DFT results

Within the Boltzmann equation for a metal (on r2SCAN's electron-phonon coupling, with PBEsol's spin-orbit correction), Pt$_3$Se$_4$ (space group R$\bar{3}$m, rhombohedral) is found to have a conduction-electron mean free path at 300 K calculated with r2SCAN plus any correction for spin-orbit interaction of 7.1 nm, a resistivity due to phonon scattering at 300 K, calculated with the r2SCAN functional and any correction for spin-orbit interaction of 34.88 μΩ-cm, a ρ(300 K) for 8 nm × 8 nm wire (r2SCAN, SOC-corrected where applicable) of 41.5 μΩ-cm, a Drude relaxation time at 300 K of 13.2 fs, a resistivity anisotropy ρ$_{max}$/ρ$_{min}$ (r2SCAN, with any spin-orbit correction) of 5.34 and a r2SCAN electron-phonon resistivity at 300 K in the lowest-resistivity direction, including any SOC correction of 25.43 μΩ-cm. Sr5Al5Sn (space group P-6m2) was studied in the Boltzmann equation for a metal (on r2SCAN's electron-phonon coupling, with PBEsol's spin-orbit correction), where its conduction-electron mean free path at 300 K calculated with r2SCAN plus any correction for spin-orbit interaction equals 6.3 nm, its resistivity due to phonon scattering at 300 K, calculated with the r2SCAN functional and any correction for spin-orbit interaction equals 61.49 μΩ-cm, its ρ(300 K) for 8 nm × 8 nm wire (r2SCAN, SOC-corrected where applicable) equals 90.1 μΩ-cm, its Drude relaxation time at 300 K equals 12.7 fs, its resistivity anisotropy ρ$_{max}$/ρ$_{min}$ (r2SCAN, with any spin-orbit correction) equals 1.08 and its r2SCAN electron-phonon resistivity at 300 K in the lowest-resistivity direction, including any SOC correction equals 60.02 μΩ-cm. Sc2ZrOs2Cd (space group P4/mmm) was studied in the Boltzmann equation for a metal (on r2SCAN's electron-phonon coupling, with PBEsol's spin-orbit correction), where its conduction-electron mean free path at 300 K calculated with r2SCAN plus any correction for spin-orbit interaction equals 13.1 nm, its electron-phonon resistivity ρ$_e$-ph at T = 300 K equals 17.07 μΩ-cm, its ρ(300 K) for 8 nm × 8 nm wire (r2SCAN, SOC-corrected where applicable) equals 23.1 μΩ-cm, its electron Drude lifetime τ$_D$ at T = 300 K from r2SCAN, with spin–orbit correction if any equals 20.5 fs, its resistivity anisotropy ρ$_{max}$/ρ$_{min}$ (r2SCAN, with any spin-orbit correction) equals 1.51 and its r2SCAN electron-phonon resistivity at 300 K in the lowest-resistivity direction, including any SOC correction equals 13.25 μΩ-cm. Zr$_3$Ni$_4$Ge$_4$ (space group Immm, orthorhombic) was studied in phonons alone in r2SCAN, at 300 K, where its conduction-electron mean free path at 300 K calculated with r2SCAN plus any correction for spin-orbit interaction equals 16.1 nm and its electron-phonon resistivity ρ$_e$-ph at T = 300 K equals 44.75 μΩ-cm. CsIrP (space group P4/nmm, tetragonal) was studied in the Boltzmann equation for a metal (on r2SCAN's electron-phonon coupling, with PBEsol's spin-orbit correction), where its conduction-electron mean free path at 300 K calculated with r2SCAN plus any correction for spin-orbit interaction equals 13.2 nm, its resistivity due to phonon scattering at 300 K, calculated with the r2SCAN functional and any correction for spin-orbit interaction equals 27.96 μΩ-cm, its ρ(300 K) for 8 nm × 8 nm wire (r2SCAN, SOC-corrected where applicable) equals 41.3 μΩ-cm, its Drude relaxation time at 300 K equals 20.2 fs, its resistivity anisotropy ρ$_{max}$/ρ$_{min}$ (r2SCAN, with any spin-orbit correction) equals 11.21 and its r2SCAN electron-phonon resistivity at 300 K in the lowest-resistivity direction, including any SOC correction equals 19.47 μΩ-cm. Zn$_3$AlO$_4$ (space group I$\bar{4}$2m, tetragonal) was studied in phonons alone in r2SCAN, at 300 K, where its conduction-electron mean free path at 300 K calculated with r2SCAN plus any correction for spin-orbit interaction equals 8.2 nm and its electron-phonon resistivity ρ$_e$-ph at T = 300 K equals 32.65 μΩ-cm. Within the Boltzmann equation for a metal (on r2SCAN's electron-phonon coupling, with PBEsol's spin-orbit correction), Ac$_4$N$_3$ (space group R$\bar{3}$m, rhombohedral) is found to have a conduction-electron mean free path at 300 K calculated with r2SCAN plus any correction for spin-orbit interaction of 4.8 nm, an electron-phonon resistivity ρ$_e$-ph at T = 300 K of 62.37 μΩ-cm, a ρ(300 K) for 8 nm × 8 nm wire (r2SCAN, SOC-corrected where applicable) of 62.3 μΩ-cm, an electron Drude lifetime τ$_D$ at T = 300 K from r2SCAN, with spin–orbit correction if any of 9.9 fs, a resistivity anisotropy ρ$_{max}$/ρ$_{min}$ (r2SCAN, with any spin-orbit correction) of 5.60 and a r2SCAN electron-phonon resistivity at 300 K in the lowest-resistivity direction, including any SOC correction of 45.29 μΩ-cm. Within the Boltzmann equation for a metal (on r2SCAN's electron-phonon coupling, with PBEsol's spin-orbit correction), IrB3 (space group P63/mmc) is found to have a conduction-electron mean free path at 300 K calculated with r2SCAN plus any correction for spin-orbit interaction of 2.7 nm, a resistivity due to phonon scattering at 300 K, calculated with the r2SCAN functional and any correction for spin-orbit interaction of 29.27 μΩ-cm, a ρ(300 K) for 8 nm × 8 nm wire (r2SCAN, SOC-corrected where applicable) of 16.7 μΩ-cm, an electron Drude lifetime τ$_D$ at T = 300 K from r2SCAN, with spin–orbit correction if any of 3.8 fs, a maximum-to-minimum directional resistivity ratio of 4.20 and an e-ph-limited resistivity at 300 K, minimised over current direction of 14.41 μΩ-cm. SrPd2P2 (space group I4/mmm) was studied in phonons alone in r2SCAN, at 300 K, where its conduction-electron mean free path at 300 K calculated with r2SCAN plus any correction for spin-orbit interaction equals 6.5 nm and its electron-phonon resistivity ρ$_e$-ph at T = 300 K equals 23.57 μΩ-cm. Within phonons alone in r2SCAN, at 300 K, Sc5Si3 (space group P63/mcm) is found to have a conduction-electron mean free path at 300 K calculated with r2SCAN plus any correction for spin-orbit interaction of 3.7 nm and a resistivity due to phonon scattering at 300 K, calculated with the r2SCAN functional and any correction for spin-orbit interaction of 93.64 μΩ-cm. ordered Ta$_2$Se$_{0.5}$S$_{0.5}$ (space group P4mm, tetragonal) was studied in the Boltzmann equation for a metal (on r2SCAN's electron-phonon coupling, with PBEsol's spin-orbit correction), where its conduction-electron mean free path at 300 K calculated with r2SCAN plus any correction for spin-orbit interaction equals 3.3 nm, its resistivity due to phonon scattering at 300 K, calculated with the r2SCAN functional and any correction for spin-orbit interaction equals 127.42 μΩ-cm, its ρ(300 K) for 8 nm × 8 nm wire (r2SCAN, SOC-corrected where applicable) equals 132.2 μΩ-cm, its electron Drude lifetime τ$_D$ at T = 300 K from r2SCAN, with spin–orbit correction if any equals 7.1 fs, its resistivity anisotropy ρ$_{max}$/ρ$_{min}$ (r2SCAN, with any spin-orbit correction) equals 2.92 and its r2SCAN electron-phonon resistivity at 300 K in the lowest-resistivity direction, including any SOC correction equals 99.51 μΩ-cm. BaCoRuP$_2$ (space group I$\bar{4}$m2, tetragonal) was studied in phonons alone in r2SCAN, at 300 K, where its conduction-electron mean free path at 300 K calculated with r2SCAN plus any correction for spin-orbit interaction equals 10.8 nm and its electron-phonon resistivity ρ$_e$-ph at T = 300 K equals 23.39 μΩ-cm. Within phonons alone in r2SCAN, at 300 K, YPd$_2$Al (space group P6$_3$/mmc, hexagonal) is found to have a conduction-electron mean free path at 300 K calculated with r2SCAN plus any correction for spin-orbit interaction of 7.7 nm and an electron-phonon resistivity ρ$_e$-ph at T = 300 K of 16.51 μΩ-cm. Within the Boltzmann equation for a metal (on r2SCAN's electron-phonon coupling, with PBEsol's spin-orbit correction), NbW3 (space group Fm-3m) is found to have a conduction-electron mean free path at 300 K calculated with r2SCAN plus any correction for spin-orbit interaction of 21.3 nm, a resistivity due to phonon scattering at 300 K, calculated with the r2SCAN functional and any correction for spin-orbit interaction of 5.14 μΩ-cm, a ρ(300 K) for 8 nm × 8 nm wire (r2SCAN, SOC-corrected where applicable) of 19.1 μΩ-cm, an electron Drude lifetime τ$_D$ at T = 300 K from r2SCAN, with spin–orbit correction if any of 20.7 fs, a resistivity anisotropy ρ$_{max}$/ρ$_{min}$ (r2SCAN, with any spin-orbit correction) of 1.00 and a r2SCAN electron-phonon resistivity at 300 K in the lowest-resistivity direction, including any SOC correction of 5.14 μΩ-cm. MgPtGa$_4$ (space group Cmcm, orthorhombic) was studied in the Boltzmann equation for a metal (on r2SCAN's electron-phonon coupling, with PBEsol's spin-orbit correction), where its conduction-electron mean free path at 300 K calculated with r2SCAN plus any correction for spin-orbit interaction equals 5.0 nm, its resistivity due to phonon scattering at 300 K, calculated with the r2SCAN functional and any correction for spin-orbit interaction equals 34.66 μΩ-cm, its ρ(300 K) for 8 nm × 8 nm wire (r2SCAN, SOC-corrected where applicable) equals 36.9 μΩ-cm, its electron Drude lifetime τ$_D$ at T = 300 K from r2SCAN, with spin–orbit correction if any equals 5.3 fs, its resistivity anisotropy ρ$_{max}$/ρ$_{min}$ (r2SCAN, with any spin-orbit correction) equals 1.88 and its r2SCAN electron-phonon resistivity at 300 K in the lowest-resistivity direction, including any SOC correction equals 25.68 μΩ-cm. Ti$_5$CN$_4$ (space group R$\bar{3}$m, rhombohedral) was studied in phonons alone in r2SCAN, at 300 K, where its conduction-electron mean free path at 300 K calculated with r2SCAN plus any correction for spin-orbit interaction equals 4.3 nm and its electron-phonon resistivity ρ$_e$-ph at T = 300 K equals 19.20 μΩ-cm. Within phonons alone in r2SCAN, at 300 K, NbSiAs (space group P4/nmm) is found to have a conduction-electron mean free path at 300 K calculated with r2SCAN plus any correction for spin-orbit interaction of 13.4 nm and a resistivity due to phonon scattering at 300 K, calculated with the r2SCAN functional and any correction for spin-orbit interaction of 41.07 μΩ-cm. YO (space group R-3m) was studied in phonons alone in r2SCAN, at 300 K, where its conduction-electron mean free path at 300 K calculated with r2SCAN plus any correction for spin-orbit interaction equals 13.8 nm and its resistivity due to phonon scattering at 300 K, calculated with the r2SCAN functional and any correction for spin-orbit interaction equals 40.95 μΩ-cm. Within the Boltzmann equation for a metal (on r2SCAN's electron-phonon coupling, with PBEsol's spin-orbit correction), TaW$_7$ (space group P4/mmm, tetragonal) is found to have a conduction-electron mean free path at 300 K calculated with r2SCAN plus any correction for spin-orbit interaction of 25.5 nm, a resistivity due to phonon scattering at 300 K, calculated with the r2SCAN functional and any correction for spin-orbit interaction of 6.02 μΩ-cm, a ρ(300 K) for 8 nm × 8 nm wire (r2SCAN, SOC-corrected where applicable) of 23.1 μΩ-cm, a Drude relaxation time at 300 K of 24.0 fs, a resistivity anisotropy ρ$_{max}$/ρ$_{min}$ (r2SCAN, with any spin-orbit correction) of 1.02 and a r2SCAN electron-phonon resistivity at 300 K in the lowest-resistivity direction, including any SOC correction of 5.98 μΩ-cm. Within the Boltzmann equation for a metal (on r2SCAN's electron-phonon coupling, with PBEsol's spin-orbit correction), Y$_3$Bi$_2$Te (space group I4/mmm, tetragonal) is found to have a conduction-electron mean free path at 300 K calculated with r2SCAN plus any correction for spin-orbit interaction of 10.0 nm, a resistivity due to phonon scattering at 300 K, calculated with the r2SCAN functional and any correction for spin-orbit interaction of 27.23 μΩ-cm, a ρ(300 K) for 8 nm × 8 nm wire (r2SCAN, SOC-corrected where applicable) of 45.7 μΩ-cm, an electron Drude lifetime τ$_D$ at T = 300 K from r2SCAN, with spin–orbit correction if any of 13.1 fs, a resistivity anisotropy ρ$_{max}$/ρ$_{min}$ (r2SCAN, with any spin-orbit correction) of 1.06 and a r2SCAN electron-phonon resistivity at 300 K in the lowest-resistivity direction, including any SOC correction of 26.13 μΩ-cm. HfZr3C4 (space group Pm-3m) was studied in the Boltzmann equation for a metal (on r2SCAN's electron-phonon coupling, with PBEsol's spin-orbit correction), where its conduction-electron mean free path at 300 K calculated with r2SCAN plus any correction for spin-orbit interaction equals 24.0 nm, its electron-phonon resistivity ρ$_e$-ph at T = 300 K equals 16.53 μΩ-cm, its ρ(300 K) for 8 nm × 8 nm wire (r2SCAN, SOC-corrected where applicable) equals 45.0 μΩ-cm, its electron Drude lifetime τ$_D$ at T = 300 K from r2SCAN, with spin–orbit correction if any equals 31.7 fs, its resistivity anisotropy ρ$_{max}$/ρ$_{min}$ (r2SCAN, with any spin-orbit correction) equals 1.00 and its r2SCAN electron-phonon resistivity at 300 K in the lowest-resistivity direction, including any SOC correction equals 16.53 μΩ-cm. Within phonons alone in r2SCAN, at 300 K, ScGa$_2$S$_4$ (space group R$\bar{3}$m, rhombohedral) is found to have a conduction-electron mean free path at 300 K calculated with r2SCAN plus any correction for spin-orbit interaction of 2.7 nm and a resistivity due to phonon scattering at 300 K, calculated with the r2SCAN functional and any correction for spin-orbit interaction of 120.44 μΩ-cm. Y$_4$InSe$_3$ (space group I4/mmm, tetragonal) was studied in phonons alone in r2SCAN, at 300 K, where its conduction-electron mean free path at 300 K calculated with r2SCAN plus any correction for spin-orbit interaction equals 11.3 nm and its resistivity due to phonon scattering at 300 K, calculated with the r2SCAN functional and any correction for spin-orbit interaction equals 30.31 μΩ-cm. Within the Boltzmann equation for a metal (on r2SCAN's electron-phonon coupling, with PBEsol's spin-orbit correction), Hf6PtSb2 (space group P-62m) is found to have a conduction-electron mean free path at 300 K calculated with r2SCAN plus any correction for spin-orbit interaction of 4.8 nm, a resistivity due to phonon scattering at 300 K, calculated with the r2SCAN functional and any correction for spin-orbit interaction of 42.69 μΩ-cm, a ρ(300 K) for 8 nm × 8 nm wire (r2SCAN, SOC-corrected where applicable) of 19.7 μΩ-cm, an electron Drude lifetime τ$_D$ at T = 300 K from r2SCAN, with spin–orbit correction if any of 10.0 fs, a maximum-to-minimum directional resistivity ratio of 11.84 and an e-ph-limited resistivity at 300 K, minimised over current direction of 16.63 μΩ-cm.